Task: estimate the MACE-MPA-0 (machine-learned potential) result for BaAu$_2$HfSe$_3$S (space group P1) (remark: doubtful: it relaxed to a cell whose proportions differ from the given one's by over 8%).
Answer: energy of formation -1.03 eV per atom

Q: What does RPA@r2SCAN give for LiYOSe (space group R3m)?
A: The energy of formation is -2.44 eV per atom.